First-principles data

According to PBEsol, Ag2Zn2TeO6 (space group C2/m) (at 8 GPa) has a mean atomic volume of 12.2 A^3/atom.
According to r2SCAN+rVV10, Pb2Sn2S3Te (space group Cm) has a mean atomic volume of 27.2 A^3/atom.